Simulation summary

When the recoil ejection of F from the surface of fluorinated monoclinic HfO2(001), with 7.6 bridging F per nm², then modified (added HF: 0.9 per nm²) (outermost F atom with 1 F-Hf bond to the surface, recoil along the outward surface normal, 1.06 nm² cell, 0 K) is calculated with r2SCAN molecular dynamics (remark: not checked against measurements), the outward E_kin of F after escape (estimate for 8.604 eV recoil) is 0.59 eV and the outward E_kin of F after escape (estimate for 10.45 eV recoil) is 2.42 eV.
When B on Mg's site next to Ga on Mg's site in MgO (Fm-3m) (charge +1, spin 1/2, about Cs symmetry, nucleus: Mg with 6 O at 2.04 to 2.12 Å and 1 B at 2.53 Å, 2.53 Å from the atom with the most spin) is calculated with r2SCAN on HSE06 geometries (remark: this charge is never the stable one), the ²⁵Mg quadrupolar coupling constant C_Q is -1.39 MHz and the site spin magnetisation (Voronoi-cell integration) is 0.006 electrons.
We ran ωB97M-V//ωB97X-D3(BJ) on the product complex of the gas-phase abstraction Pt(MeCp)(CH3)3 + O → Pt(cyclo[C(CH2)CHCHCHCH])(CH3)3 + OH (triplet multiplicity) (remark: not checked against measurements) and found that its enthalpy relative to the separated reactants at 298 K is -57.0 kJ mol⁻¹.
We ran RPBE//r2SCAN+rVV10 on the ligand transfer F* + Si(CH3)4 → CH3* + SiF(CH3)3, which hands CH3 to the added Ga atom (originally bonded to 6 F) on GaF3(01-12) with a single GaF3 unit added (2.01 nm^2 surface supercell) (remark: not checked against measurements) and found that its adsorption energy of the reactant in the initial state, negative when bound is 0.15 eV and its energy change of reaction at infinite separation of reactants and products, using the lowest-energy form of the surface found is -1.21 eV.